Task: estimate the scalar-relativistic CCSD(T) result for an isolated pair of neutral Si and Nb atoms (lowest electronic state found, head-on collision, by centre-of-mass energy) (remark: not checked against measurements).
Answer: r$_{min}$ at 1 eV 1.745 Å, r$_{min}$ at 3 eV 1.666 Å, r$_{min}$ at 10 eV 1.506 Å, r$_{min}$ at 30 eV 1.279 Å, r$_{min}$ at 100 eV 1.016 Å and r$_{min}$ at 300 eV 0.758 Å

Q: What does CCSD(T)//ωB97X-D3(BJ) give for gaseous InMe(OH2) (name: aqua(methyl)indium) (remark: not checked against measurements)?
A: The vertical ionization potential is 7.16 eV, the adiabatic ionisation energy is 6.84 eV, the adiabatic electron affinity (optimised anion fragmented but still loosely held together) is 0.22 eV and the vertical electron detachment energy of the weakly bound anionic fragment complex is 0.45 eV.

Task: estimate the PBEsol (partly with r²SCAN force constants) + T-matrix and Boltzmann transport result for Zr on the Si site in β-trisilicon tetranitride (neutral defects, 1 × 10²⁰ cm⁻³, directionally averaged) (remark: the same calculation in r2SCAN missed its lab check; may not be converged in the phonon mesh; this method makes the pure crystal's conductivity far too high).
Answer: Δ(1/κ) at 300 K 11 m K/kW

Task: estimate the HSE06-D3(BJ)//r²SCAN+rVV10 result for the etch step (*Si)2(*SiBr)SiBr → the surface without it + SiBr2(g) (SiBr2 leaving, with its neighbour's Br; once the site has reacted with 1 Br2) on bare Si(100) slab with p(2×2) buckled dimer rows (cell area 1.18 nm²) (remark: r2SCAN+rVV10 missed its lab check on barriers; a higher saddle may lie on the way; for the first to leave a perfect terrace; it's only for a move to another site; the saddle covers only part of the step; the saddle may be that of another motion).
Answer: forward activation energy 3.62 eV, E$_{a}$,rev (from the adsorbed products) 0.59 eV and overall barrier including desorption (largest rise from any state to a later one) 5.94 eV

Task: estimate the ωB97M-V//ωB97X-D3(BJ) result for the gas-phase dissociation HfCp(OH)⁻ → HfCp⁻ + OH (remark: not checked against measurements).
Answer: fragmentation energy at 0 K 5.71 eV

Task: estimate the HSE06 result for a N monovacancy next to an interstitial H atom in sinoite (disilicon dinitride oxide) (q = -1, S = 1/2, approximately C1 symmetry) (remark: this charge is never the stable one).
Answer: sum of H atomic spin populations 0.13 electrons, sum of N atomic spin populations 0.19 electrons, sum of O atomic spin populations 0.06 electrons and sum of Si atomic spin populations 0.62 electrons

Q: What does ωB97M-V//ωB97X-D3(BJ) give for gaseous TiCl2Br2 (name: dibromodichlorotitanium) (remark: not checked against measurements; unsure, as CCSD(T) disagrees)?
A: The electron affinity (vertical) is 2.65 eV, the EA_ad is 3.21 eV and the vertical detachment energy of the anion is 3.61 eV.

Q: What does TASK on r²SCAN geometries give for ZnO:In (P63mc, [In] = 1.2×10²¹ cm⁻³, 2.78% of Zn sites) (periodic charge-neutral doping, pristine r2SCAN lattice constants, SOC not included) (remark: the same calculation in HSE06 missed its lab check)?
A: The Fermi level position above the VBM is 2.983 eV, the optical band gap widening is 1.056 eV, the conduction-electron optical mass m$_{opt}$ is 0.469 m0 and the intraband plasma frequency is 1.86 eV.

Task: estimate the r²SCAN+rVV10//rev-vdW-DF2 result for the surface reaction SiBrCl$_{2}$(ads) → SiBrCl(ads) + Cl(ads) on C49-TiSi$_{2}$(021) with Si termination (lattice parameters a < c < b) (remark: not checked against measurements).
Answer: ΔE$_{r}$ (each adsorbed species calculated separately) -0.69 eV

Q: What does PBE0-D3(BJ) on r²SCAN+rVV10 geometries give for the reaction Ta-N + HF → Ta-F + H-N of one molecule with one Ta-N bond in amorphous Ta3N5 (at one 2.11 Å bond picked for a low transition state, with the attacked Ta bonded to 7 N, and the leaving N to 3 Ta at angles of 91° and 138° to the bond) (remark: a learned potential made the glass)?
A: The theoretical zone-centre energy gap of the cell prior to the molecule's arrival is 2.97 eV.

Task: estimate the DD-PBE0 on HSE06 geometries result for W on the Hf site in monoclinic hafnium dioxide (P2$_{1}$/c) (charge 0, spin 1, about C1 symmetry, nucleus: O with 2 Hf at 2.04 to 2.11 Å and 1 W at 2.06 Å, 2.06 Å from the atom with the most spin).
Answer: ¹⁷O Fermi contact term 2.11 MHz, ¹⁷O axial hyperfine parameter b with A∥ = a + 2b -3.13 MHz, ¹⁷O quadrupole coupling constant -2.88 MHz and Voronoi spin population of the atom 0.087 electrons

Task: estimate the CCSD(T)//ωB97X-D3(BJ) result for the gas-phase dissociative ionization e⁻ + CoI3 → CoI2⁺ + I + 2 e⁻ (remark: not checked against measurements; some of this molecule's thresholds have a large triples correction; includes a large, rough spin-orbit shift; a ground state's spin is unsure).
Answer: thermochemical reaction threshold ΔE(0 K) 10.36 eV

Q: What does a mean-field microkinetic model on r²SCAN+rVV10//rev-vdW-DF2 (worse than guessing on published processes) give for thermal ALD of Rh on Rh(111) from RhH(PF3)4, then H2O (doses: 10 Pa for 2 s then 100 Pa for 10 s, with 5 s purges) (remark: this model missed its lab check; the slab's lower magnetic state isn't used; unlimited, CVD-like growth from an endless supply of gas, with solid Rh2P favoured; the precursor alone deposits more if its residues can form a compound)?
A: The net Rh gain per ALD cycle at a substrate temperature of 200 °C is 2.6 atoms/nm².

Task: estimate the r²SCAN+rVV10 result for Pt adatom on free-standing 1H-WSe$_{2}$ monolayer with a W monovacancy (activated state for permeation through the membrane).
Answer: Δz from the sheet mid-plane (positive upward) 0.00 Å, net Bader charge of Pt -0.04 e, μ_Pt (Hirshfeld) 0.00 Bohr magnetons, M$_{tot}$ 0 Bohr magnetons, shortest Pt-Se distance 2.44 Å and shortest Pt-W distance 2.80 Å

Task: estimate the PBEsol result for Mn diffusion along the Σ5 (210)[001] symmetric tilt grain boundary in fcc Cu (remark: the same calculation in r2SCAN missed its lab check).
Answer: ΔE$_{seg}$ (reference: most stable solute site in bulk Cu, negative = segregation favored) -0.17 eV

Task: estimate the r²SCAN+rVV10 result for AlN(0001), with NH2 on three in four of the top Al atoms and NH3 on the rest, after adsorbing 4.0 HF per nm² (1.00 nm² cell) (remark: from a provisional projection; the polar slab has an unscreened field).
Answer: average ICOHP of the H-N bonds for added H coordinated to 1 N -8.79 eV and average H–N ICOBI of added H atoms coordinated to 1 N 0.86

Task: estimate the r²SCAN+rVV10 result for NbCl$_{5}$(ads) on bare monoclinic-phase ZrO$_{2}$($\bar{1}$11) (associative (non-dissociative) adsorption at 0.75 nm⁻²) (remark: not checked against measurements).
Answer: electronic adsorption energy ΔE$_{ads}$, exothermic negative -3.36 eV

Task: estimate the r²SCAN ΔSCF result for a Ga atom (with a share of the trapped electrons; neighbours O at 1.84, 1.90 and 1.99 Å; nearest metal In at 2.53 Å; 2.38 Å from the defect) at interstitial H (charge -1; as a hydroxyl; nearest metals Ga at 2.4 Å, Ga at 2.4 Å, Zn at 2.5 Å, In at 3.1 Å and In at 3.2 Å) in amorphous InGaZnO4 (cooled at 3 K/ps) (remark: not checked against measurements; a learned potential made the glass; metals trap two of the electrons, and in HSE06 such forms are almost never as stable as charge +1; includes a lasting rearrangement of the glass; without the cell's charged background, about 0.2 eV higher per unit of positive charge).
Answer: Ga 2p BE shift vs. mean Ga BE of the defect-free film -0.38 eV

Task: estimate the HSE06 on r²SCAN+rVV10 geometries result for neodymium-doped wurtzite GaN (4.17% of cation sites) (fully relaxed, single Ga$_{46}$Nd$_{2}$N$_{48}$ SQS) (remark: this method missed its lab check; 4f levels left out).
Answer: theoretical band-gap energy (counting any defect levels) 3.21 eV

Task: estimate the r²SCAN ΔSCF on r²SCAN+rVV10 geometries result for a surface Ni atom (bonded to 4 Si, and to Cl of the adsorbate; 0.3 Å above the adsorbate-free surface's top heavy atom) beside intact adsorbed HfCl4 on bare NiSi(010), in the setting Pnma, whose b is the shortest axis (coverage 0.89 per nm²) (remark: its lab check passed, but had no case like this; the thin slab distorts; the surface is metastable, as it has a lower form).
Answer: Ni 2p3/2 CLS relative to the substrate component -0.84 eV, initial-state Ni 2p3/2 chemical shift referenced to the substrate signal -0.79 eV and core-hole screening contribution to the Ni 2p3/2 BE shift relative to the substrate signal -0.05 eV

Task: estimate the PBE0-D3(BJ)//ωB97X-D3(BJ) result for the gas-phase dissociative electron attachment e⁻ + MgH(vinyl) → Mg(vinyl) + H⁻ (remark: not checked against measurements).
Answer: thermochemical reaction threshold ΔE(0 K) 2.19 eV

Q: What does B3LYP-D4/C-PCM with 12 explicit outer waters give for [Fe(NH$_{3}$)$_{3}$(OH)(H$_{2}$O)$_{2}$]⁺(aq) (octahedron, 2S+1 = 5)?
A: The ⟨r(Fe–NH₃)⟩ is 2.217 Å, the mean iron–oxygen distance for coordinated OH⁻ is 2.057 Å, the ⟨r(Fe–OH2)⟩ is 2.316 Å, the number of H-bonds donated to outer-shell waters is 9 and the number of hydrogen bonds accepted from outer-sphere water molecules is 4.

Task: estimate the rev-vdW-DF2 result for the reaction cyclo[CH2CH2CH2CH2CH2]* → cyclo[CH2CH2CH2CH2CH]* + H* on Al-terminated Al3Ti(110) (remark: not checked against measurements).
Answer: ΔE$_{r}$ (each adsorbed species calculated separately) 0.53 eV

Q: What does RPBE-D3//r²SCAN+rVV10 give for CO adsorbed on hydroxylated rutile SnO2(110), with 4.7 terminal OH and 4.7 bridging OH per nm² (coverage 0.78 per nm², intact) (remark: not checked against measurements; depends on the slab's thickness)?
A: The electronic adsorption energy ΔE$_{ads}$, exothermic negative is -0.18 eV.

Q: What does B3LYP-D4/C-PCM give for the second transition state in the aqueous oxidation of the Si-Si bond of Si(SiH3)(CH3)(OH)-SiH3 (a cluster model of silicon with carbon) by H2O2 (3 further explicit waters, etchant at 1 mol/L, multistep oxidation; at this point: Si-O forms, Si-Si breaks, O-O breaks and 2 H transfers)?
A: The Si-Si bond distance (bond to the leaving group) is 2.448 Å and the imaginary frequency magnitude is 403 1/cm.

Q: What does LAK give for L12 NbRh$_{3}$ (remark: not checked against measurements)?
A: The total Fermi surface area, summed over both spins is 32.1 Å⁻², the Fermi velocity averaged over the Fermi surface is 6.46 ×10⁵ m/s and the DOS at E$_{F}$ is 0.491 states/(eV atom).

Q: What does PBEsol give for Mg-doped rutile TiO$_{2}$ with 1 Mg replacing Ti and 1 O vacancy per 8 formula units (pseudomorphic (110) film on IrO$_{2}$, lowest-energy arrangement identified, monoclinic Cm) (remark: not checked against measurements; for one orientation of the dopants; its symmetry isn't settled)?
A: The E(strained) − E(stress-free) is 90.5 meV per formula unit, the average in-plane stress (tensile positive) is 2.4 GPa, the in-plane strain ε$_{∥}$ applied via the basal lattice parameter (> 0 for tension) is -2.97 % and the imposed in-plane lattice strain via the c-axis length (+ = tensile) is 6.09 %.

Q: What does r²SCAN+SOC + Boltzmann transport with a constant mean free path give for lanthanum copper antimonide (LaCuSb$_{2}$) (P4/nmm) (r2SCAN lattice parameters and atomic positions) (remark: not checked against measurements; without dispersion, so weakly bound layers or chains may lie too far apart)?
A: The transverse orbital magnetoresistance Δρ/ρ at Bλ = 100 T nm (averaged over three axes) is 1.9 %, the transverse orbital magnetoresistance Δρ/ρ at Bλ = 1000 T nm (averaged over three axes) is 63 %, the orbital LMR at B × MFP = 100 T nm (mean of three axes) is 0.99 % and the orbital LMR at B × MFP = 1000 T nm (mean of three axes) is 22 %.

Q: What does ωB97M-V/SMD//B3LYP-D4 give for the aqueous cleavage of the Si-O bond of Si(OH)2-O in the ring Si(OH)2O(SiH2O) (a cluster model of strained SiO2) by OH⁻ (3 further explicit waters, etchant at 1 mol/L, associative path) (remark: this method missed its lab check)?
A: The electronic part (gas phase) of the Gibbs activation barrier at 25 °C is 59.0 kJ mol⁻¹, the implicit solvation contribution to the free energy barrier at 25 °C is -17.1 kJ mol⁻¹, the zero-point energy contribution to the Gibbs free energy of activation at 25 °C is -8.3 kJ mol⁻¹, the thermal enthalpy contribution to the Gibbs free energy of activation at 25 °C is -4.0 kJ mol⁻¹ and the −TΔS‡ at 25 °C is 11.2 kJ mol⁻¹.

Task: estimate the harmonic transition-state theory on RPBE//rev-vdW-DF2 result for the reaction CH3O* → HCHO* + H* on Al/Co-terminated CoAl(110).
Answer: log10 of the forward rate constant in s⁻¹ at 200 °C 5.0, log10 of the forward rate constant in s⁻¹ at 300 °C 6.4, log10 of the forward rate constant in s⁻¹ at 400 °C 7.3 and log10 of the reverse reaction rate per site in s⁻¹ at unit coverages and 300 °C 5.0

Task: estimate the r²SCAN+rVV10 with HSE06 band edges result for La on In's site in zinc-blende InSb (F-43m) (in the growth that favours it most, with chemical potentials relative to the elements of -2.61 eV for La and 0 eV for In) (remark: an unsure finite-size correction; the defect may not keep this charge in a larger cell; not checked against measurements).
Answer: defect formation energy at the valence band maximum (q = +1) 2.37 eV

Q: What does LAK on r²SCAN geometries give for an O atom (bonded to 1 Ga and 3 Zn; 3.09 Å from the defect) at an O vacancy (charge +2; the missing O was bonded to 1 In, 1 Ga and 2 Zn; nearest metals Ga at 2.0 Å, Zn at 2.1 Å, Zn at 2.6 Å, In at 2.7 Å and Zn at 3.2 Å) in amorphous In-Ga-Zn-O (In:Ga:Zn = 1:1:4) (remark: such values missed their lab check; a learned potential made the glass; includes a lasting rearrangement of the glass)?
A: The ¹⁷O quadrupolar coupling constant C_Q is -2.55 MHz.